Computed values

At the r²SCAN shifted to the HSE06 gap level, Nb₂BaN₄ [Cc] shows a static refractive index n(0) of 2.41, an optical permittivity ε_opt of 5.81, a RI at 589 nm of 2.57, a long-wavelength Δn of 0.135, a Δn at 589 nm of 0.149 and a reciprocal dispersive power of 11.
According to r²SCAN+U shifted to the HSE06 gap, Sr4MnTi3O12 [Im-3m] has a static refractive index n(0) of 2.26, an optical permittivity ε_opt of 5.12, a RI at 589 nm of 2.36, a reciprocal dispersive power of 16, a photon energy hν at the 1 per micron onset of direct absorption of 3.50 eV and a calculated energy difference ΔE (absorption onset minus band gap) of 0.45 eV.
At the r²SCAN+rVV10 shifted to the HSE06 gap level, Bi₃O₂S₃ [I4/mmm] shows a static refractive index n(0) of 3.35, an optical permittivity ε_opt of 11.2, a RI at 589 nm of 4.11, a long-wavelength Δn of 0.614, a Δn at 589 nm of 1.113 and a photon energy hν at the 1 per micron onset of direct absorption of 1.39 eV.
According to r²SCAN+rVV10 shifted to the HSE06 gap, Al₄BaTe₇ [Pmn2₁] has a static refractive index n(0) of 2.66, an optical permittivity ε_opt of 7.07, a RI at 589 nm of 2.92, a long-wavelength Δn of 0.082, a Δn at 589 nm of 0.123 and a photon energy hν at the 1 per micron onset of direct absorption of 2.63 eV.
According to r²SCAN+rVV10 shifted to the HSE06 gap, TlHgIrCl6 [P312] has a static refractive index n(0) of 2.04, an optical permittivity ε_opt of 4.16, a RI at 589 nm of 2.13, a long-wavelength Δn of 0.069, a Δn at 589 nm of 0.091 and a reciprocal dispersive power of 14.
At the r²SCAN shifted to the HSE06 gap level, RbNdSiC₄N₈ [I4̄] shows a static refractive index n(0) of 1.78, an optical permittivity ε_opt of 3.19, a RI at 589 nm of 1.82, a long-wavelength Δn of 0.239, a Δn at 589 nm of 0.261 and a reciprocal dispersive power of 31.
According to r²SCAN shifted to the HSE06 gap+SOC, BiYO₂S [P3m1] has a static refractive index n(0) of 2.62, an optical permittivity ε_opt of 6.85, a RI at 589 nm of 2.83, a long-wavelength Δn of 0.077, a Δn at 589 nm of 0.100 and a reciprocal dispersive power of 8.6.
At the r²SCAN shifted to the HSE06 gap level, LuZnPO [R-3m] shows a static refractive index n(0) of 2.80, an optical permittivity ε_opt of 7.83, a RI at 589 nm of 3.02, a long-wavelength Δn of 0.048, a Δn at 589 nm of 0.049 and a photon energy hν at the 1 per micron onset of direct absorption of 2.79 eV.
At the r²SCAN+rVV10 shifted to the HSE06 gap level, C₉H₈N₂S₅ [P1̄] shows a static refractive index n(0) of 2.01, an optical permittivity ε_opt of 4.03, a RI at 589 nm of 2.15, a long-wavelength Δn of 0.473, a Δn at 589 nm of 0.683 and a reciprocal dispersive power of 7.1.
At the r²SCAN+rVV10 shifted to the HSE06 gap level, Na2Y2NpSe6 [C2/m] shows a static refractive index n(0) of 2.36, an optical permittivity ε_opt of 5.56, a RI at 589 nm of 2.53, a long-wavelength Δn of 0.194, a Δn at 589 nm of 0.269 and a photon energy hν at the 1 per micron onset of direct absorption of 2.62 eV.
At the r²SCAN shifted to the HSE06 gap level, SrMnRhO6 [P312] shows a static refractive index n(0) of 2.84, an optical permittivity ε_opt of 8.09, a RI at 589 nm of 3.91, a long-wavelength Δn of 0.390, a Δn at 589 nm of 0.747 and a photon energy hν at the 1 per micron onset of direct absorption of 1.41 eV.
According to r²SCAN+rVV10 shifted to the HSE06 gap, GaNaBr₂ [P4/mmm] has a static refractive index n(0) of 2.23, an optical permittivity ε_opt of 4.99, a RI at 589 nm of 2.50, a long-wavelength Δn of 0.006, a Δn at 589 nm of 0.004 and a photon energy hν at the 1 per micron onset of direct absorption of 1.90 eV.
According to r²SCAN shifted to the HSE06 gap, Sc2Ti2O7 [C2/m] has a static refractive index n(0) of 1.99, an optical permittivity ε_opt of 3.96, a RI at 589 nm of 2.04, a long-wavelength Δn of 0.064, a Δn at 589 nm of 0.071 and a reciprocal dispersive power of 31.
According to r²SCAN+rVV10 shifted to the HSE06 gap, K₃H₂Br₃ [C2/m] has a static refractive index n(0) of 1.55, an optical permittivity ε_opt of 2.41, a RI at 589 nm of 1.58, a long-wavelength Δn of 0.023, a Δn at 589 nm of 0.024 and a reciprocal dispersive power of 38.
According to r²SCAN+U shifted to the HSE06 gap, Ni₂Na₂TeO₆ [C2/m] has a static refractive index n(0) of 1.82, an optical permittivity ε_opt of 3.32, a RI at 589 nm of 1.85, a long-wavelength Δn of 0.115, a Δn at 589 nm of 0.127 and a reciprocal dispersive power of 37.
According to r²SCAN shifted to the HSE06 gap, CuTiO₃ (copper titanate) [P1̄] has a static refractive index n(0) of 2.25, an optical permittivity ε_opt of 5.05, a RI at 589 nm of 2.33, a long-wavelength Δn of 0.265, a Δn at 589 nm of 0.302 and a reciprocal dispersive power of 20.